[r2SCAN+rVV10] Na₄TbY₃Te₈ in R-3m: shortest Y–Te distance = 3.08 angstrom, shortest Tb–Te distance = 3.09 angstrom, shortest Na–Te distance = 3.21 angstrom
[r²SCAN] Ti₃As₂ in Pnma: shortest Ti–As distance = 2.54 angstrom
[r²SCAN] Sc₆PTe₃S₂ in C2/m: shortest Sc–P distance = 2.57 angstrom, shortest Sc–S distance = 2.62 angstrom, shortest Sc–Te distance = 2.97 angstrom
[r²SCAN] TiCrIrGa in F-43m: shortest Cr–Ga distance = 2.64 angstrom, shortest Ti–Cr distance = 2.64 angstrom, shortest Ti–Ir distance = 2.64 angstrom
[r²SCAN] CaZrP in P4/nmm: shortest Zr–P distance = 2.84 angstrom, shortest Ca–P distance = 3.03 angstrom
[r2SCAN+U+rVV10] PbMnIn₂I₆ in R3: shortest Mn–I distance = 2.89 angstrom, shortest Pb–I distance = 3.17 angstrom, shortest In–I distance = 3.46 angstrom
[r²SCAN] LaPtSnSi in P2₁/m: shortest Pt–Si distance = 2.45 angstrom, shortest Pt–Sn distance = 2.69 angstrom, shortest La–Si distance = 3.23 angstrom
[r²SCAN] Gd₂GeO₄(CO₃) in P-1: shortest C–O distance = 1.28 angstrom, shortest Ge–O distance = 1.73 angstrom, shortest Gd–O distance = 2.26 angstrom
[r²SCAN] CaSc4Se5 in C2/m: shortest Sc–Se distance = 2.64 angstrom, shortest Ca–Se distance = 2.84 angstrom
[r2SCAN+rVV10] Sr₂ErPaS₆ in P2₁/c: shortest Pa–S distance = 2.62 angstrom, shortest Er–S distance = 2.67 angstrom, shortest Sr–S distance = 2.97 angstrom
[r²SCAN] ScPt in Cmcm: shortest Sc–Pt distance = 2.70 angstrom
[r²SCAN] TlAg3Cl2F6 in C2/m: shortest Tl–F distance = 2.17 angstrom, shortest Ag–F distance = 2.26 angstrom, shortest Ag–Cl distance = 2.45 angstrom
[r²SCAN] Ni₂NbAl in Fm-3m: shortest Ni–Al distance = 2.58 angstrom, shortest Ni–Nb distance = 2.58 angstrom
[r²SCAN] Mg₆NiAg₂ in P-62m: shortest Mg–Ni distance = 2.58 angstrom, shortest Mg–Ag distance = 2.90 angstrom
[r2SCAN+rVV10] Y₄InSe₃ in I4/mmm: shortest Y–Se distance = 2.90 angstrom, shortest Y–In distance = 2.93 angstrom
[r²SCAN] Tl₂CdF₈ in C2/m: shortest Tl–F distance = 2.09 angstrom, shortest Cd–F distance = 2.14 angstrom